Simulation summary

We ran r2SCAN+rVV10 on hexagonal O3W (#193) and found that its energy of formation is -2.30 eV per atom. In the lab, O3W (P21/c) shows a formation enthalpy of -201.45 kcal/mol, or -2.1839 eV/atom (298 K, yellow form).
When hexagonal LuO2Rb (#194) is calculated with DFT (PBEsol), the energy of formation is -2.75 eV per atom.
When Ag6ZnSn2 (Immm) is calculated with PET-OMat-S (machine-learned potential), the energy of formation is 0.02 eV per atom.
We ran DFT (r2SCAN) on Hf2NbGe (P4/mmm) and found that its energy of formation is -0.37 eV per atom.